DFT results

formula; symmetry; system; functional; remark; result
tetragonal MgLaPd2Si; I-4m2, No. 119; -; HSE06; -; V/N 19.8 Å3/atom
orthorhombic CdLaY; Cmcm, No. 63; -; PET-MAD-S 1.6 (machine-learned potential); -; "isotropic shear modulus μ (Hill approximation) 19.86 GPa; VRH-averaged elastic modulus E 50.56 GPa; Poisson's ratio (Voigt–Reuss–Hill average) 0.273; longitudinal acoustic velocity (polycrystalline average) 3.194 km s⁻¹; polycrystalline transverse sound velocity 1.785 km s⁻¹; elastic-constant Debye temperature T_D 189.9 K"
chalcopyrite ZnSnN2; I-42d, No. 122; -; HSE06; -; calculated band gap 1.18 eV
orthorhombic SnGe2N4; Imma, No. 74; (010) biaxial strain, ε = +0.5%; r2SCAN; without LO-TO splitting; highest optical phonon frequency at Γ 790 cm⁻¹
Al3BN3P; P3m1; -; PBEsol; -; calculated band gap 1.41 eV
tetragonal MgCN2; I-42d, No. 122; -; DD-r2SCANH; -; calculated minimum vertical band gap 7.516 eV
Pd3AuZn4; P4/mmm; -; MS-B86bl; -; DOS near E_F (about ±0.2 eV) 0.240 states/eV per atom
tetragonal Ag2HgGeTe4; I-42m, No. 121; -; PBEsol; -; "C44 20.52 GPa; Poisson's ratio (Voigt–Reuss–Hill average) 0.367; longitudinal acoustic velocity (polycrystalline average) 3.142 km s⁻¹; polycrystalline transverse sound velocity 1.441 km s⁻¹; elastic-constant Debye temperature T_D 153.4 K"